Simulation summary

formula  space group  case  theory  remark  result
TaNbWSi₆  No. 3  Ga on the Si site (next to 1 Nb, 9 Si, 1 Ta and 3 W), 1 in 24  r2SCAN meta-GGA  -  density of electronic states g(E) within roughly 0.4 eV on either side of the Fermi level 0.286 states/eV per atom
chalcopyrite CuTlSe₂  -  (110) slab, 4.1 Å film  r2SCAN meta-GGA  -  mean nearest-neighbor separation 2.400 angstrom; slab thickness between the outermost nuclei 2.399 angstrom; minimum nearest-neighbour distance 2.323 angstrom
Sb  -  slab model of the (0001) surface, about 7 Å thick, with Bi for the outermost Sb  LDA+SOC  doubtful  work function Φ 3.99 eV
Fe₅NiC₂  No. 5  -  PET-OMat-S (machine-learned potential)  -  incompressibility 201 GPa
omega-Ti  -  (10-10) slab, 6.6 Å film  DFT (PBEsol)  -  density of electronic states g(E) within roughly 0.2 eV on either side of the Fermi level 1.783 states/eV per atom
Y₆Tl₂SiC  No. 225  -  optB88-vdW  -  volume 26.9 Å³ per atom
HfZr₂TiN₄  No. 10  neutral Ti-on-Hf antisite, 32-atom cell, from the pure elements  DFT (PBEsol)  -  formation energy E_f 0.14 eV
NdLaBr₄  No. 12  -  DFT-LDA  -  largest on-site spin moment 3.627 μB
HfWO5  Pm  N substituting for O (site 4 of 5), 10% N  revPBE  doubtful  density of electronic states g(E) within roughly 0.4 eV on either side of the Fermi level 0.209 states/eV per atom
MgZnSe₂  No. 160  (11-20) slab, 8.3 Å film  PBE+D3  -  conduction band minimum below the vacuum level 3.74 eV
NaMgAs  No. 129  (001) slab, 21.6 Å film  DFT (PBE)  -  VBM depth below vacuum 3.00 eV
CuInO₂  No. 194  N on the O site, 25% N  r2SCAN meta-GGA  -  largest on-site spin moment 0.250 μB